We ran r2SCAN on Rb$_5$Hg$_3$F$_{12}$ (#189) and found that its field gradient Vzz (Hg) is 17.5 ×10²¹ V/m², its field gradient's asymmetry (Hg) is 0.03, its quadrupole coupling size (Hg) is 164 MHz and its highest NQR line (Hg) is 81.9 MHz.

We ran r2SCAN on ScHf$_2$NiIr$_2$Al$_3$ (#38) and found that its field gradient Vzz (Ir) is 39.5 ×10²¹ V/m², its field gradient's asymmetry (Ir) is 0.05, its quadrupole coupling size (Ir) is 779 MHz and its highest NQR line (Ir) is 390 MHz.

We ran r2SCAN on K$_3$Sr$_2$OsO$_6$ (#12) and found that its field gradient Vzz (Os) is -0.96 ×10²¹ V/m² and its field gradient's asymmetry (Os) is 0.58.

We ran r²SCAN+rVV10 on Ba2MgCu2 (R-3m) and found that its field gradient Vzz (Ba) is 1.05 ×10²¹ V/m², its quadrupole coupling size (Ba) is 5.97 MHz, its highest NQR line (Ba) is 2.98 MHz and its field gradient Vzz (Mg) is 2.76 ×10²¹ V/m².

We ran r2SCAN on K$_2$Na$_2$IrO$_4$ (#14) and found that its field gradient Vzz (Ir) is 53.0 ×10²¹ V/m², its field gradient's asymmetry (Ir) is 0.07, its quadrupole coupling size (Ir) is 1045 MHz and its highest NQR line (Ir) is 523 MHz.

We ran r2SCAN on Ba$_2$SrPt (#52) and found that its field gradient Vzz (Pt) is 5.88 ×10²¹ V/m² and its field gradient's asymmetry (Pt) is 0.08.

We ran r2SCAN on SrAuAl (P-6m2) and found that its field gradient Vzz (Au) is 34.7 ×10²¹ V/m² and its field gradient's asymmetry (Au) is 0.00.

We ran r2SCAN on Zr$_4$AuGe (#124) and found that its field gradient Vzz (Au) is 9.53 ×10²¹ V/m² and its field gradient's asymmetry (Au) is 0.00.

When Sr$_8$CuGa$_2$ (#12) is calculated with r2SCAN, the field gradient Vzz (Cu) is 1.70 ×10²¹ V/m², the field gradient's asymmetry (Cu) is 0.93, the quadrupole coupling size (Cu) is 9.05 MHz, the highest NQR line (Cu) is 5.14 MHz, the field gradient Vzz (Ga) is -5.05 ×10²¹ V/m² and the field gradient's asymmetry (Ga) is 0.67.

When Co3Ni4Ir2 (C2/m) is calculated with r2SCAN, the field gradient Vzz (Ir) is 2.16 ×10²¹ V/m², the field gradient's asymmetry (Ir) is 0.95, the quadrupole coupling size (Ir) is 42.6 MHz and the highest NQR line (Ir) is 24.3 MHz.

When AuGaS2 (Pc) is calculated with r2SCAN, the field gradient Vzz (Au) is -45.2 ×10²¹ V/m², the field gradient's asymmetry (Au) is 0.20, the quadrupole coupling size (Au) is 598 MHz and the highest NQR line (Au) is 301 MHz.

When SrPtAuBi$_2$ (#11) is calculated with r²SCAN+rVV10, the field gradient Vzz (Pt) is 14.4 ×10²¹ V/m² and the field gradient's asymmetry (Pt) is 0.97.

When BaSr$_2$CaAg (#123) is calculated with r2SCAN, the field gradient Vzz (Ba) is 0.46 ×10²¹ V/m², the field gradient's asymmetry (Ba) is 0.00, the quadrupole coupling size (Ba) is 2.65 MHz, the highest NQR line (Ba) is 1.33 MHz, the field gradient Vzz (Sr) is -7.61 ×10²¹ V/m² and the field gradient's asymmetry (Sr) is 0.03.

We ran r2SCAN on NiAuSn$_2$ (#164) and found that its field gradient Vzz (Au) is -23.8 ×10²¹ V/m² and its field gradient's asymmetry (Au) is 0.00.

We ran r2SCAN on Fe$_2$Ni$_3$Pt (#12) and found that its field gradient Vzz (Pt) is 4.94 ×10²¹ V/m² and its field gradient's asymmetry (Pt) is 0.54.

When AgBi$_2$IrO$_8$ (#65) is calculated with r2SCAN, the field gradient Vzz (Ir) is -12.9 ×10²¹ V/m², the field gradient's asymmetry (Ir) is 0.64, the quadrupole coupling size (Ir) is 254 MHz and the highest NQR line (Ir) is 136 MHz.

We ran r2SCAN on CaCoC$_2$ (#38) and found that its field gradient Vzz (Ca) is -1.84 ×10²¹ V/m², its field gradient's asymmetry (Ca) is 0.01, its quadrupole coupling size (Ca) is 1.81 MHz, its highest NQR line (Ca) is 0.389 MHz, its field gradient Vzz (Co) is 8.47 ×10²¹ V/m² and its field gradient's asymmetry (Co) is 0.93.

When La$_6$Ru$_2$Au (#12) is calculated with r2SCAN, the field gradient Vzz (Au) is 21.4 ×10²¹ V/m² and the field gradient's asymmetry (Au) is 0.43.

When Y2Sc3Sb2 (C2/m) is calculated with r²SCAN+rVV10, the field gradient Vzz (Y) is -3.95 ×10²¹ V/m², the field gradient's asymmetry (Y) is 0.12, the field gradient Vzz (Sb) is 7.64 ×10²¹ V/m², the field gradient's asymmetry (Sb) is 0.95, the quadrupole coupling size (Sb) is 100 MHz and the highest NQR line (Sb) is 26.8 MHz.

We ran r2SCAN on EuPt4B (P6/mmm) and found that its field gradient Vzz (B) is -0.31 ×10²¹ V/m², its quadrupole coupling size (B) is 0.303 MHz and its highest NQR line (B) is 0.152 MHz.

When MnRuIr$_2$ (#123) is calculated with r2SCAN, the field gradient Vzz (Ir) is -7.74 ×10²¹ V/m² and the field gradient's asymmetry (Ir) is 0.60.

When PrOs2B2 (Fddd) is calculated with r2SCAN, the field gradient Vzz (Os) is 34.8 ×10²¹ V/m², the field gradient's asymmetry (Os) is 0.49, the quadrupole coupling size (Os) is 723 MHz and the highest NQR line (Os) is 376 MHz.

We ran r2SCAN on Nb$_2$WAu (#65) and found that its field gradient Vzz (Au) is 14.4 ×10²¹ V/m², its field gradient's asymmetry (Au) is 0.83, its quadrupole coupling size (Au) is 191 MHz and its highest NQR line (Au) is 106 MHz.

We ran r2SCAN on Cr$_2$Pt$_6$B (#225) and found that its field gradient Vzz (Pt) is -5.14 ×10²¹ V/m² and its field gradient's asymmetry (Pt) is 0.00.

We ran r2SCAN on SrNiIrZn (#160) and found that its field gradient Vzz (Ir) is 7.89 ×10²¹ V/m², its field gradient's asymmetry (Ir) is 0.00, its quadrupole coupling size (Ir) is 156 MHz and its highest NQR line (Ir) is 77.8 MHz.

When RhIr (C2/m) is calculated with r2SCAN, the field gradient Vzz (Ir) is 1.85 ×10²¹ V/m², the field gradient's asymmetry (Ir) is 0.58, the quadrupole coupling size (Ir) is 36.4 MHz and the highest NQR line (Ir) is 19.2 MHz.

We ran r2SCAN on Ag$_4$HgSi$_2$S$_7$ (#9) and found that its field gradient Vzz (Hg) is 38.0 ×10²¹ V/m², its field gradient's asymmetry (Hg) is 0.27, its quadrupole coupling size (Hg) is 356 MHz and its highest NQR line (Hg) is 180 MHz.

When AuAlSn (C2/m) is calculated with r2SCAN, the field gradient Vzz (Au) is -10.2 ×10²¹ V/m², the field gradient's asymmetry (Au) is 0.50, the quadrupole coupling size (Au) is 135 MHz and the highest NQR line (Au) is 70.3 MHz.

When KHgP3O9 (P212121) is calculated with r2SCAN, the field gradient Vzz (Hg) is 15.9 ×10²¹ V/m², the field gradient's asymmetry (Hg) is 0.25, the quadrupole coupling size (Hg) is 149 MHz and the highest NQR line (Hg) is 75.4 MHz.

We ran r2SCAN on LiCuPu$_2$S$_5$ (#36) and found that its field gradient Vzz (Li) is 0.02 ×10²¹ V/m², its field gradient Vzz (Cu) is 7.83 ×10²¹ V/m², its field gradient's asymmetry (Cu) is 0.40, its quadrupole coupling size (Cu) is 41.7 MHz and its highest NQR line (Cu) is 21.4 MHz.

We ran r²SCAN+U on UIn2HgI6 (P1) and found that its field gradient Vzz (Hg) is 1.94 ×10²¹ V/m², its field gradient's asymmetry (Hg) is 0.56, its quadrupole coupling size (Hg) is 18.1 MHz and its highest NQR line (Hg) is 9.52 MHz.

When BaAgAuGeS$_4$ (#5) is calculated with r²SCAN+rVV10, the field gradient Vzz (Au) is -41.4 ×10²¹ V/m², the field gradient's asymmetry (Au) is 0.13, the quadrupole coupling size (Au) is 547 MHz and the highest NQR line (Au) is 274 MHz.